* K3InV2O8 in P-3m1: r²SCAN + spin-orbit coupling valence spin splitting 0.00 meV, valence spin splitting coefficient α 0.00 eV Å, conduction spin splitting 0.00 meV, conduction spin splitting coefficient α 0.00 eV Å
* monoclinic C17H18O4S in P2_1: r²SCAN + spin-orbit coupling valence spin splitting 0.00 meV, conduction spin splitting 0.00 meV